DFT results

Hg2Cd (space group I4/mmm) | PBEsol + Boltzmann transport with electron-phonon scattering (remark: the same calculation in r2SCAN missed its lab check; the lattice has imaginary phonons at 295 K in one or more functionals; the phonons aren't converged) | electrical resistivity due to phonon scattering at 295 K, current along a: 18.5 uOhm cm | electrical resistivity due to phonon scattering at 295 K, current along c: 14.1 uOhm cm | resistivity due to phonon scattering at T = 295 K (1/σ_avg, with σ averaged over directions): 16.8 uOhm cm | carrier mean free path of the electrons at 295 K, as the ρλ product over the electron-phonon resistivity: 6.52 nm
Li2AuIn (space group F-43m) | r2SCAN with spin–orbit coupling + Boltzmann transport (remark: the same calculation in r2SCAN missed its lab check) | electron-phonon resistivity ρe-ph at T = 295 K: 9.39 uOhm cm | electron-phonon resistivity ρe-ph at T = 373 K: 12.1 uOhm cm | electron-phonon resistivity ρe-ph at T = 673 K: 22.3 uOhm cm